Calculated properties

At the PBEsol level, a sheet of ZnGa2O4 shows a mean nearest-neighbor separation of 1.864 Å, a thickness excluding van der Waals radii of 7.092 Å, a lattice parameter along the a axis of 3.091 Å and a mean distance between the O site and its first-shell neighbors of 1.968 Å.
According to r²SCAN, Li₂CrO₃ in C2/c, No. 15 has a max. atomic spin moment ms of 2.000 Bohr magnetons.
According to LDA, CsCl-type MnHg in Pm-3m (-1.5% biaxial strain in the (111) plane) has an electronic DOS in a window of about ±0.4 eV centered on the Fermi energy of 0.685 states/eV per atom and a max. atomic spin moment ms of 3.664 Bohr magnetons. Measurements on unstrained MnHg (Pm-3m) find an ordered moment of 3.7 μB (powder, for Mn, neutron diffraction).
According to r²SCAN, CoNi₂RuSi₄ in Pm, No. 6 (6 GPa) has a net magnetization of 0.07 Bohr magnetons per atom.
At the r2SCAN+rVV10 level, a sheet of HgGeS₂ (at the lattice parameters of HgGeSe₂) shows a calculated minimum direct band gap of 0.617 eV.
According to SCAN, anatase (titania) has a calculated minimum direct band gap of 2.922 eV. Experimentally, it has a smallest direct gap of 3.5 eV (anatase).
At the PBE level, Ag₂GaAlO₄ in P-6m2, No. 187 (-0.8% equibiaxial strain in (10-10)) shows a lattice constant c of 24.69 Å, a mass per unit volume of 6.621 g/cm³, a mean nearest-neighbor separation of 2.005 Å, a minimum distance from Ag to its nearest neighbors of 2.101 Å, a longest Ag–neighbour distance in the first coordination sphere of 2.106 Å and an ε⊥ (normal to the (10-10) plane) of 0.494 %.
At the rVV10 level, GeIn3SbSe7 in P3m1 (-0.75% biaxial strain in the (0001) plane) shows a lattice parameter along the a axis of 4.046 Å, a lattice constant c of 22.23 Å, a mass per unit volume of 5.751 g/cm³, a mean nearest-neighbor separation of 2.784 Å, a minimum distance from Ge to its nearest neighbors of 2.846 Å and a longest Ge–neighbour distance in the first coordination sphere of 2.863 Å.
According to PBE, YAlO3 in R-3c (-2% biaxial strain in the (0001) plane) has an E_strain of 12.72 meV/atom and a mean in-plane stress σ∥ (positive = tensile) of -10.16 GPa.
At the PBE level, MoRuN₂ in Cmc2₁, No. 36 (+2% biaxial (001) strain at constant perpendicular cell length) shows a mean nearest-neighbor separation of 2.058 Å, a minimum distance from Mo to its nearest neighbors of 2.052 Å and a longest Mo–neighbour distance in the first coordination sphere of 2.351 Å.
According to HSE06@PBE, a sheet of Hf4P2Se3OCl2 has a calculated energy gap of 1.00 eV.
According to r²SCAN, CoZnRhO4 in P4122 has a max. atomic spin moment ms of 2.770 Bohr magnetons.